r2SCAN meta-GGA gives La₃ZrIn₁₂ (space group P4/mmm) a plasma energy of 4.42 eV, an RMS Fermi velocity of 6.97 ×10⁵ m/s, a ρ_0 × λ of 19.3 ×10⁻¹⁶ Ω m², a minimum plasma frequency of 3.98 eV, a highest plasma frequency ω_p in any direction of 4.62 eV and a ρ × λ (best axis) of 17.6 ×10⁻¹⁶ Ω m².
r2SCAN meta-GGA predicts that TiNbGa6 (space group P4/mmm) has a plasma energy of 3.19 eV, an RMS Fermi velocity of 5.50 ×10⁵ m/s, a ρ_0 × λ of 27.1 ×10⁻¹⁶ Ω m², a minimum plasma frequency of 2.99 eV, a highest plasma frequency ω_p in any direction of 3.29 eV and a ρ × λ (best axis) of 25.5 ×10⁻¹⁶ Ω m².
r2SCAN meta-GGA gives SrCuSn₃ (space group Cmcm) a plasma energy of 4.38 eV, an RMS Fermi velocity of 7.74 ×10⁵ m/s, a ρ_0 × λ of 21.4 ×10⁻¹⁶ Ω m², a minimum plasma frequency of 2.09 eV, a highest plasma frequency ω_p in any direction of 5.20 eV and a ρ × λ (best axis) of 15.5 ×10⁻¹⁶ Ω m².
r2SCAN meta-GGA predicts that Y₂Co₂Al (space group C2/c) has a plasma energy of 1.81 eV, an RMS Fermi velocity of 1.88 ×10⁵ m/s, a ρ_0 × λ of 30.6 ×10⁻¹⁶ Ω m², a minimum plasma frequency of 1.48 eV, a highest plasma frequency ω_p in any direction of 2.19 eV and a ρ × λ (best axis) of 22.2 ×10⁻¹⁶ Ω m².
r2SCAN+rVV10 predicts that SrLaBi (space group I4/mmm) has a plasma energy of 3.07 eV, an RMS Fermi velocity of 4.42 ×10⁵ m/s, a ρ_0 × λ of 25.1 ×10⁻¹⁶ Ω m², a minimum plasma frequency of 0.72 eV, a highest plasma frequency ω_p in any direction of 3.72 eV and a ρ × λ (best axis) of 17.1 ×10⁻¹⁶ Ω m².
r2SCAN meta-GGA predicts that MnCoIr₂ (space group I4̄m2) has a plasma energy of 3.34 eV, an RMS Fermi velocity of 2.38 ×10⁵ m/s, a ρ_0 × λ of 11.8 ×10⁻¹⁶ Ω m², a minimum plasma frequency of 2.48 eV, a highest plasma frequency ω_p in any direction of 3.70 eV and a ρ × λ (best axis) of 10.0 ×10⁻¹⁶ Ω m².
r2SCAN meta-GGA gives Zr₂ZnC (space group R3̄m) a plasma energy of 3.71 eV, an RMS Fermi velocity of 5.27 ×10⁵ m/s, a ρ_0 × λ of 19.1 ×10⁻¹⁶ Ω m², a minimum plasma frequency of 2.87 eV, a highest plasma frequency ω_p in any direction of 4.07 eV and a ρ × λ (best axis) of 16.0 ×10⁻¹⁶ Ω m².
r2SCAN meta-GGA gives Ba3Ga2SnSi (space group Imm2) a plasma energy of 2.12 eV, an RMS Fermi velocity of 4.21 ×10⁵ m/s, a ρ_0 × λ of 47.1 ×10⁻¹⁶ Ω m², a minimum plasma frequency of 0.73 eV, a highest plasma frequency ω_p in any direction of 2.93 eV and a ρ × λ (best axis) of 25.7 ×10⁻¹⁶ Ω m².
r2SCAN+rVV10 gives Cs₃Sn₂I₉ (space group P3̄m1) a plasma energy of 0.47 eV, an RMS Fermi velocity of 3.10 ×10⁵ m/s, a ρ_0 × λ of 705 ×10⁻¹⁶ Ω m², a minimum plasma frequency of 0.20 eV, a highest plasma frequency ω_p in any direction of 0.56 eV and a ρ × λ (best axis) of 503 ×10⁻¹⁶ Ω m².
r2SCAN meta-GGA predicts that Mn₂Fe₂IrPtAl₂ (space group P4̄m2) has a plasma energy of 2.86 eV, an RMS Fermi velocity of 3.29 ×10⁵ m/s, a ρ_0 × λ of 22.5 ×10⁻¹⁶ Ω m², a minimum plasma frequency of 2.02 eV, a highest plasma frequency ω_p in any direction of 3.20 eV and a ρ × λ (best axis) of 18.8 ×10⁻¹⁶ Ω m².
r2SCAN meta-GGA gives TiRhPdSn (space group I4̄m2) a plasma energy of 1.80 eV, an RMS Fermi velocity of 2.79 ×10⁵ m/s, a ρ_0 × λ of 45.5 ×10⁻¹⁶ Ω m², a minimum plasma frequency of 1.49 eV, a highest plasma frequency ω_p in any direction of 1.94 eV and a ρ × λ (best axis) of 38.3 ×10⁻¹⁶ Ω m².
r2SCAN meta-GGA predicts that Ta₂WSi₆ (space group C222) has a plasma energy of 2.86 eV, an RMS Fermi velocity of 4.19 ×10⁵ m/s, a ρ_0 × λ of 28.7 ×10⁻¹⁶ Ω m², a minimum plasma frequency of 2.22 eV, a highest plasma frequency ω_p in any direction of 3.41 eV and a ρ × λ (best axis) of 25.0 ×10⁻¹⁶ Ω m².
r2SCAN meta-GGA predicts that Ni2MnAl (space group P4/mmm) has a plasma energy of 5.54 eV, an RMS Fermi velocity of 6.53 ×10⁵ m/s, a ρ_0 × λ of 11.2 ×10⁻¹⁶ Ω m², a minimum plasma frequency of 5.18 eV, a highest plasma frequency ω_p in any direction of 6.19 eV and a ρ × λ (best axis) of 7.67 ×10⁻¹⁶ Ω m².
r2SCAN meta-GGA predicts that Fe₂Co₃ (space group R3̄m) has a plasma energy of 7.13 eV, an RMS Fermi velocity of 6.69 ×10⁵ m/s, a ρ_0 × λ of 8.13 ×10⁻¹⁶ Ω m², a minimum plasma frequency of 7.11 eV, a highest plasma frequency ω_p in any direction of 7.15 eV and a ρ × λ (best axis) of 8.05 ×10⁻¹⁶ Ω m².
r2SCAN meta-GGA predicts that SrYAgSn (space group F4̄3m) has a plasma energy of 2.90 eV, an RMS Fermi velocity of 4.52 ×10⁵ m/s and a ρ_0 × λ of 30.4 ×10⁻¹⁶ Ω m².
r2SCAN meta-GGA predicts that Ta₁₂Sn₃Bi (space group Pmmm) has a plasma energy of 3.31 eV, an RMS Fermi velocity of 2.81 ×10⁵ m/s, a ρ_0 × λ of 14.6 ×10⁻¹⁶ Ω m², a minimum plasma frequency of 3.28 eV, a highest plasma frequency ω_p in any direction of 3.34 eV and a ρ × λ (best axis) of 14.1 ×10⁻¹⁶ Ω m².